Computed values

Compound; System; Method; Remark; Maximum deviation of oxygen from its ideal crystallographic position [angstrom]
perovskite (SrTiO₃)_4 containing 1 substitutional Ba at Sr positions; (110) film at -2% biaxial strain, space group Pmm2; r2SCAN+rVV10; "not checked against measurements; for one orientation of the dopants; its symmetry isn't settled"; 0.04